According to DFT-HSE06, tetragonal ordered Ge0.25Si0.75 [#115] has a theoretical min. direct gap of 1.218 eV.

At the rVV10 level, monoclinic C5H5NO3S [#14] shows a softest optical mode frequency at q = 0 (negative if unstable) of 21.73 cm⁻¹.

According to DFT-HSE06, LiAlS2 [R3m] has a mass density of 2.378 g/cc, an average nearest-neighbor distance ⟨d_NN⟩ of 2.388 Å, an a of 3.506 Å, a cell parameter along the c axis of 19.28 Å and a mean distance between the lithium site and the 4 closest atoms of 2.436 Å.

At the rVV10 level, C6H2Br2N2O [P212121] (at 4 GPa) shows a theoretical E_g of 1.51 eV.

According to HSE12s, ScAgIn2 [Fm-3m] has a theoretical E_g of 0.00 eV.

According to TM, rhombohedral V4W [#166] (at a pressure of 4.5 GPa) has a DOS within ~0.2 eV of E_F of 1.403 states/eV per atom.

At the HSE06+D3 level, SnIBr2 [C2/m] (-2% biaxial strain in the (001) plane) shows a first-shell Br bond distance (max.) of 2.468 Å.

According to BLYP+D3, tetragonal Cs2GeMgS4 [#121] (remark: doubtful) has an electron effective mass of 0.51 m_0.